According to GGA-PBEsol, HfN3Zr2 in Cmcm has a first-shell N bond distance (max.) of 2.296 angstrom.

At the GGA-PBE level, Ga2AlN3 in Cm (-1.5% biaxial strain in the (100) plane) shows a first-shell N bond distance (max.) of 1.978 angstrom and a strain perpendicular to the (100) plane of 1.095 %.